Computed values

## Be3ZnKAsTe3 [P3m1], (11-20) facet
r2SCAN meta-GGA results
IP: 4.7 eV

## ordered In0.25Ga0.75Te [R3m]
r2SCAN+rVV10 results
bulk elastic modulus: 25 GPa